- cubic CoSi₂ (space group Fm3̄m), cobalt atoms randomly occupying silicon lattice sites, 2.9 per 100 lattice sites, or 4% of the Si sites, begun with parallel moments: DFT-PBEsol shortest distance from Co to the nearest Co 2.26 Å, shortest distance from Co to the nearest Si 2.27 Å, shortest distance from Si to the nearest Si 2.61 Å